First-principles data

| Compound | Space group | Functional | Result |
|---|---|---|---|
| NiO48Ru11 | P1, No. 1 | HSE06 | calculated bandgap 2.80 eV |
| CrInMgO4 | Imma, No. 74 | r²SCANh | formation enthalpy -2.38 eV atom⁻¹ |